Simulation summary

NiCuSi (F$\bar{4}$3m, No. 216) by DFT (r2SCAN) (remark: doubtful: it includes the strain energy of another functional's geometry) → E$_{form}$ -0.08 eV per atom
BiSbTe$_3$ (P2/m, No. 10), 2D slab, 1 layer by SevenNet-0+D3(BJ) (machine-learned potential) → E$_{form}$ -0.11 eV per atom
Ta$_2$NbGe$_6$ (C222, No. 21) by DFT (PBE) → E$_{form}$ -0.26 eV per atom
ZrBr$_4$ (P2/c, No. 13) by r2SCAN+D3(BJ) → E$_{form}$ -1.82 eV per atom; vs lab value: ZrBr4 (Pa-3): formation enthalpy = -761 kJ/mol (298 K)
Y$_4$Pt$_4$Sn$_3$Ge (P$\bar{4}$3m, No. 215) by MACE-MPA-0 (machine-learned potential) → E$_{form}$ -1.00 eV per atom
Co$_4$SiGe$_3$ (Im$\bar{3}$m, No. 229) by PET-OMat-S (machine-learned potential) → E$_{form}$ -0.09 eV per atom
PbHgTe$_2$ (R3m, No. 160) by PBE+D3(BJ) → E$_{form}$ -0.03 eV per atom
MoReS4 (Cm) by vdW-DF-cx → E$_{form}$ -0.80 eV per atom
Sn4Se3S5 (Cm) by PET-OMAD-S+D3(BJ) (machine-learned potential) → E$_{form}$ -0.50 eV per atom
CoNiZr2O6 (R3) by DFT-LDA (remark: doubtful: it includes the strain energy of another functional's geometry) → E$_{form}$ -2.47 eV per atom
Ta$_2$NbC$_3$ (P$\bar{3}$m1, No. 164) by revPBE (remark: doubtful: it includes the strain energy of another functional's geometry) → E$_{form}$ -0.66 eV per atom
Co4Ni2PtCu5 (Pmm2) by DFT (r2SCAN) (remark: doubtful: it includes the strain energy of another functional's geometry) → E$_{form}$ 0.06 eV per atom
CoIr$_3$Ga$_{12}$ (Amm2, No. 38) by DFT-LDA (remark: doubtful: it includes the strain energy of another functional's geometry) → E$_{form}$ -0.34 eV per atom
Al$_3$GaO$_6$ (R3, No. 146) by LAK (remark: doubtful: it includes the strain energy of another functional's geometry) → E$_{form}$ -3.04 eV per atom
SrCa$_3$Pb$_2$Ti$_2$O$_{12}$ (P$\bar{4}$, No. 81) by DFT (PBEsol) → E$_{form}$ -2.45 eV per atom
GeSb2Te4 (R3m) by PET-OMAD-S (machine-learned potential) (remark: doubtful: it includes the strain energy of another functional's geometry) → E$_{form}$ -0.11 eV per atom; vs lab value: GeSb2Te4 (phase not stated): formation enthalpy = -92 kJ/mol, or -0.136 eV/atom